Simulation summary

crystal, case, theory, remark, result, expt.
TiCr2 on top of InGaP2 (001), -, r2SCAN with HSE06 band edges, this method failed its lab check, barrier height Φ_Bn 0.80 eV; barrier height Φ_Bp 0.94 eV, -
R-3m Sb(01-15) on I4/mcm Co2B(110), -, r2SCAN+rVV10, -, interfacial work of separation 3.10 J/m^2; minimum distance across the interface d_min 2.55 Å; contact potential difference Φ(Sb) − Φ(Co2B) -0.63 eV, -
Pt (111) [Fm-3m]/In4Se3 (010) [Pnnm] interface, -, r2SCAN+rVV10, this method failed a lab check: work of separation, interfacial work of separation 1.72 J/m^2, -
ZnS0.9375Te0.0625/AlP on Al0.9375Ga0.0625P(110), -, HSE06 + spin-orbit coupling, -, valence band offset of ZnS0.9375Te0.0625 with respect to AlP -0.232 eV; calculated energy gap of ZnS0.9375Te0.0625 2.776 eV; calculated energy gap of AlP 2.248 eV, -
B in place of Si at the interface of TiC(111) on 4H-SiC(0001), 3.05×10¹⁴ per cm², r²SCAN, the cell has a built-in field; a lone dopant may differ; an idealized interface; this method failed its lab check on Si and Ge, "barrier height for electrons (Φ_B,n) 0.93 eV; p-type SBH 1.67 eV", -
SiC (110) [F-43m] on GaN (110) [F-43m], -, HSE, this method missed its lab check, conduction band offset of SiC with respect to GaN -0.08 eV, "the interface of SiC with GaN: conduction band offset 0.62 eV (in size, on 6H-SiC, type-II)"
"Ti5Si3 on Si(001), with segregated S", -, r2SCAN with HSE06 band edges, this method failed its lab check, barrier height Φ_Bn 0.22 eV; barrier height Φ_Bp 0.90 eV, -
Bi on diamond(001), -, r²SCAN, -, interfacial energy 4.64 J/m^2, -
bilayer Pt2SbTe2, -, r2SCAN+rVV10, -, perpendicular interlayer spring constant per unit area (k_⊥) 86.4 GPa/nm; interlayer sliding stiffness 49.3 GPa/nm; vdW gap between facing atomic planes 2.608 Å, -
HfO2 (100) [Pca21]/TaN (100) [Fm-3m] interface, -, r2SCAN+rVV10, this method missed its lab check, "bulk-crystal DC dielectric constant of the film material in the thickness direction 18.5; optical permittivity ε_opt of the film material (bulk crystal, along the film normal) 4.67", -
La2SiO5 (010) [P21/c] on GaSe (0001) [P-6m2], -, r2SCAN+rVV10 with HSE06 band edges, -, valence band offset of La2SiO5 with respect to GaSe -1.30 eV; conduction band offset of La2SiO5 with respect to GaSe 3.16 eV, -
Bi4Se3 (0001) [R-3m]/Si3N4 (10-10) [P31c] interface, -, r2SCAN+rVV10, -, minimum distance across the interface d_min 2.16 Å; interface dipole -0.20 eV, -
Pm-3m MgAg(110) on F-43m ZnSe(110), -, r2SCAN+rVV10, -, minimum distance across the interface d_min 2.55 Å; interface dipole -0.39 eV, -
amorphous SiO2/largely crystalline HfO2 with an oxide layer of 75% Ac and 25% Mg, -, r²SCAN, a learned potential made the glass, threshold voltage shift ΔV_th -0.437 V; increase in total thickness (Δd) 2.903 Å; formation energy per cation from the crystalline oxide -0.505 eV, -
a-Zr0.8Si0.2O2/WS2 monolayer interface, -, dielectric-dependent PBE0, a learned potential made the glass; this method failed its lab check, calculated E_g of the dielectric 6.101 eV, -
I-42d AgInS2(110) on I-42d CdSiAs2(110), -, HSE, not checked against measurements, valence band offset of AgInS2 with respect to CdSiAs2 -0.72 eV; conduction band offset of AgInS2 with respect to CdSiAs2 -0.73 eV, -
ZrO2 (111) [Fm-3m] (distorted by relaxation)/TaC (100) [Fm-3m] interface, -, r2SCAN+rVV10, this method missed its lab check, "bulk-crystal DC dielectric constant of the film material in the thickness direction 37.8; optical permittivity ε_opt of the film material (bulk crystal, along the film normal) 5.33", -
Fm-3m Rh(111) on C2/c CaGa4O7(100), -, r2SCAN+rVV10, -, minimum distance across the interface d_min 2.04 Å; interface dipole -0.48 eV, -
Cu on top of GaAs (100), -, r²SCAN, -, interfacial energy 1.27 J/m^2, -
ZrH2 (101) [I4/mmm]/Ga7Te10 (01-12) [R32] interface, -, r2SCAN+rVV10, -, minimum distance across the interface d_min 2.16 Å; interface dipole -1.33 eV, -
Si3Ge (112) [P-4m2] [diamond structure (110)] on InGaSb2 (100) [P-4m2] [zincblende (110)], -, r2SCAN+rVV10 with HSE06 band edges, -, valence band offset of Si3Ge with respect to InGaSb2 -0.16 eV; conduction band offset of Si3Ge with respect to InGaSb2 0.55 eV, -
P4/nmm ThOS(001) on P-4m2 CdZnTe2(001) [zincblende (100)], -, r2SCAN+rVV10 with HSE06 band edges, -, valence band offset of ThOS with respect to CdZnTe2 -1.90 eV; conduction band offset of ThOS with respect to CdZnTe2 -1.58 eV, -
Os (10-10) [P63/mmc]/CdSe (10-10) [P63mc] interface, -, r2SCAN+rVV10, this method failed a lab check: work of separation, interfacial work of separation 1.87 J/m^2, -
Si0.5Ge0.5/Si0.25Ge0.75 on Si0.5Ge0.5(001), -, HSE06 + spin-orbit coupling, -, conduction band offset of Si0.25Ge0.75 with respect to Si0.5Ge0.5 0.147 eV; valence band offset of Si0.5Ge0.5 with respect to Si0.25Ge0.75 -0.267 eV; calculated energy gap of Si0.5Ge0.5 0.968 eV; calculated energy gap of Si0.25Ge0.75 0.848 eV, -